{"formula": "rhombohedral Bi3 Ir4 Sb1 Se4", "sg": "R3", "xc": "BLYP", "effective mass of electrons [mₑ]": 0.31}